According to PBEsol ΔSCF on r2SCAN+rVV10 geometries, an N atom (in C4H12NSi; bonded to 2 C and Si, and to Hf of the surface) of the adsorbed product of the step O-H* + SiMe2(NMe2)2 → O-SiMe2(NMe2)* + HNMe2 on OH-terminated m-HfO2(-111) (terminal OH: 2.3 nm⁻², bridging OH: 2.3 nm⁻²) (θ = 0.76 nm⁻²) (remark: not checked against measurements; the product may have lower forms) has a N 1s binding energy shift relative to N bonded to 2 C and one Si in gas-phase SiMe2(NMe2)2 of 0.29 eV.

According to HSE06 ΔSCF on r2SCAN geometries, W_Ga in GaN (charge +3, atom: N with 1 W at 1.88 Å and 3 Ga at 2.08 Å, 1.9 Å from the defect) (remark: such values missed their lab check) has an EB(N 1s) − EB(N 1s, perfect crystal) of 2.22 eV.